{"compound": "α-cristobalite SiO2(101) with 4.9 single silanols per nm²", "system": "Sb atom (in C4H9O2Sb; bonded to 2 O, and to O of the surface) of the adsorbed product of the step O-Sb(OEt)2* + H → O-Sb(OEt)(OCHMe)* + H2 (earlier: Sb(OEt)3 binds at O-H and loses OEt as EtOH), coverage 0.61 per nm²", "method": "r²SCAN ΔSCF on r²SCAN+rVV10 geometries", "remark": "not checked against measurements; the product may have lower forms; less sure, as electrons probably drifted into a level that the hole pulls down", "core-level Sb 3d5/2 binding-energy shift (relative to Sb bonded to 3 O in gaseous Sb(OEt)3) [eV]": 0.16, "final-state (screening) part of the Sb 3d5/2 shift (relative to Sb bonded to 3 O in gaseous Sb(OEt)3) [eV]": -0.77}
{"compound": "interstitial C near the interface of SiO2 on 4H-SiC(11-20)", "system": "2.5 Å into the amorphous SiO2 from interface 2, bonded to 2 O + 1 Si at charge +2, bonded to 2 O + 1 Si at charge -2", "method": "HISS", "remark": "one site in one model; shallow levels aren't counted; includes a wider rearrangement of the stack; its rebonding leaves an atom further out short of a bond; the defect moves or rebonds away from this site", "stable charge with the Fermi level at the VBM of 4H-SiC [e]": 1, "stable charge with the Fermi level at the CBM of 4H-SiC [e]": -2}
{"compound": "freestanding (110)-oriented monoclinic Hf0.5Zr0.5O2 (P21/c) thin film with a thickness of 8 cation layers", "system": "Hf and Zr in alternate planes, with 1 × (3 O replaced by 2 N) on each face per 38 Å² cell", "method": "HSE06 on r²SCAN+rVV10 geometries", "remark": "not checked against measurements; the k-mesh can miss a band edge", "electron affinity (from the bulk band edge, face with the higher vacuum level) [eV]": 1.35, "electron affinity (from the bulk band edge, face with the lower vacuum level) [eV]": 1.02}
{"compound": "Al3Ti", "space_group": "I4/mmm", "system": "free-standing 0.47 nm diameter [110] nanowire, D022 structure, 6 atoms per repeat, as Al4Ti2, 300 K, current along the wire", "method": "r2SCAN", "remark": "not checked against measurements; partly reconstructed from the ideal cut; magnetic here, unlike the bulk, perhaps spuriously; another spin state competes", "ballistic conductance (Fermi level shifted by -0.2 eV) [G₀]": 1.20, "ballistic conductance (Fermi level shifted by -0.1 eV) [G₀]": 0.0873, "ballistic conductance (Fermi level shifted by +0.1 eV) [G₀]": 0.0871, "ballistic conductance (Fermi level shifted by +0.2 eV) [G₀]": 0.770}
{"compound": "2H-WSe2", "system": "nearest-neighbor H_i–Nb_W pair, 2H polytype, at the measured lattice, charge 0, C2v symmetry", "method": "PBEsol", "mean distance from H to 2 W neighbours (for the defect's H) [Å]": 1.896}
{"compound": "cyclo-C(CH2CH3)CH2CH2CHCH_ads at the Al/Ru-terminated RuAl(110) surface", "method": "rev-vdW-DF2", "net Bader charge on the adsorbate [e]": -0.40, "work function change on adsorption (one adsorbate per 1.01 nm²) [eV]": -0.91, "highest harmonic wavenumber of the adsorbate [cm-1]": 3019}
{"compound": "step HCOOH* → COOH* + H* on hfac-precovered Ru(0001) (1.3 hfac/nm²)", "system": "1.59 nm² cell, hfac: hexafluoroacetylacetonate", "method": "harmonic transition-state theory on r²SCAN+rVV10//rev-vdW-DF2", "remark": "the same calculation in rev-vdW-DF2 missed its lab check on clean surfaces' barriers; an adsorbed state may be short-lived", "log10 of the forward rate constant in s⁻¹ (200 °C)": 11.2, "log10 of the forward rate constant in s⁻¹ (300 °C)": 11.5, "log10 of the forward rate constant in s⁻¹ (400 °C)": 11.6}
{"compound": "CuAu-I Ga0.5Al0.5As", "system": "Pd_i center, an ordered alloy", "method": "DD-RSH-CAM", "remark": "a lower state may be missing; a further charge may be stable; this method missed its lab check", "highest stable charge [e]": 1, "lowest stable charge [e]": 0.00}
{"compound": "Si", "system": "nearest-neighbor As_Si–As_Si pair, net spin 0 μB at charge +2 and 1 μB at charge +1", "method": "HSE06", "remark": "the pair isn't bound at some charges; such values missed their lab check", "emission width at 0 K (electron capture at charge +2) [eV]": 0.12, "emission width at 0 K (hole capture at charge +1) [eV]": 0.17}
{"compound": "reaction Zr(MeCp)2* → Zr(cyclo[C(CH3)CHCCHCH])(MeCp)* + H* on Al-terminated D023-ZrAl3(110)", "method": "optB88-vdW//rev-vdW-DF2", "remark": "this method puts whole depositions too far uphill; an adsorbate's ring lies on the surface, and has nearly left its metal", "reaction energy (each species adsorbed separately) [eV]": -0.35}
{"compound": "monoclinic HfO2(010) sandwiched between Mo(110) electrodes with 5.6 additional O atoms/nm²", "system": "Mo atom (bonded to 1 N at 1.90 Å and 10 Mo at 2.59 to 3.36 Å; bonded to the added N; in the electrode's outer plane) at N on O's site (1.7 Å into the monoclinic HfO2(010) from the electrode's outer plane) in a stack", "method": "PBEsol ΔSCF on r²SCAN geometries", "remark": "atoms' shifts narrowly missed their lab check; one small model of the interface", "core-level Mo 3d5/2 binding energy (from the Fermi level, calibrated to one measured line) [eV]": 228.15, "core-level Mo 3d binding-energy shift (relative to the mean line inside the electrode without the defect) [eV]": -0.04, "initial-state part of the Mo 3d shift (relative to the mean line inside the electrode without the defect) [eV]": -0.01, "final-state (screening) part of the Mo 3d shift (relative to the mean line inside the electrode without the defect) [eV]": -0.03}
{"compound": "dimerized (100) surface of Si0.5Ge0.5 with (2×1) periodicity and one chlorine atom adsorbed on each dimer atom", "system": "Ru atom (in O3Ru; bonded to 3 O, and to Ge of the surface) of reacted RuO4 (split into O2Ru (on Ge and Si), O (on Ge and Si) and O (on Si)), coverage 0.82 per nm²", "method": "r²SCAN ΔSCF on r²SCAN+rVV10 geometries", "remark": "its lab check passed, but had no case like this; one random arrangement of the alloy; its calibration, in a metal, may not carry over; other products may be lower; less sure, as electrons probably drifted into a level that the hole pulls down; less sure for a transition metal in a compound", "core-level Ru 3d5/2 binding energy (from the vacuum level of the adsorbate-free surface, calibrated to one measured line) [eV]": 287.33}
{"compound": "hydroxylated m-HfO2(001) surface at a bridging OH coverage of 7.6 nm⁻²", "system": "band of the bend of OH bonded to two Hf (the 3rd highest in wavenumber of 3 such; 3 modes per cell) at the reacting site before the step O-H* + O-HfCl3* → (O)2HfCl2* + HCl (earlier: HfCl4 binds at O-H and loses Cl as HCl; one surface proton had also moved), 1.1 nm² cell", "method": "PBEsol", "remark": "not checked against measurements", "infrared intensity (per cell, field normal to the surface) [km/mol]": 46}
{"compound": "amorphous In-Zn oxide (In:Zn = 2:1)", "system": "O atom (bonded to 3 In and 1 Zn; 2.72 Å from the defect) at interstitial H (charge -1; as a hydroxyl; nearest metals Zn at 2.2 Å, In at 2.3 Å, In at 2.4 Å, In at 2.6 Å and Zn at 2.7 Å)", "method": "LAK on r²SCAN geometries", "remark": "such values missed their lab check; a learned potential made the glass; it may ionize in a larger cell; metals trap two of the electrons, and in HSE06 such forms are almost never as stable as charge +1; includes a lasting rearrangement of the glass", "quadrupole coupling C_Q of ¹⁷O [MHz]": 2.19}
{"compound": "rutile TiO2/GeO2 (101) superlattice", "system": "2 and 2 cation planes in turn, stress-free, space group P21/c", "method": "PBEsol", "remark": "not checked against measurements", "lowest zone-center optical phonon (48-atom cell, no LO-TO splitting) [cm-1]": 99, "highest zone-center optical phonon (48-atom cell, no LO-TO splitting) [cm-1]": 803}
{"compound": "I-precovered Mo(321) (5.4 I per nm²) with adsorbed CH3O", "system": "1.11 nm² cell", "method": "r²SCAN+rVV10//rev-vdW-DF2", "remark": "the same calculation in rev-vdW-DF2 missed its lab check on clean surfaces", "formation energy (against CH4(g), H2O(g) and H2(g)) [eV]": -0.11, "change in adsorption energy from the clean surface (positive if weaker) [eV]": 0.78}